DFT results

Crystal	Space group	System	Theory	Result
Sn$_2$Pb$_3$S$_2$Se$_3$	R3m, rhombohedral	-	PET-OMat-S (machine-learned potential)	formation energy -0.51 eV/atom
Cs$_2$PdMgBr$_6$	I4/mmm, tetragonal	-	DFT-HSE06	formation energy -1.44 eV/atom
CdMg$_5$SSe$_5$	P3m1, trigonal	-	DFT-r2SCAN	shear modulus (Hill average) 17.43 GPa; Young's modulus (Hill average) 47.04 GPa; elastic constant C11 77.19 GPa; elastic constant C12 43.42 GPa; elastic constant C13 36.52 GPa
PtCo5Al6	Cmmm	at 8 GPa	DFT-r2SCAN	longest distance from Co to its first shell of neighbours 2.853 Å; change in volume -3.918 %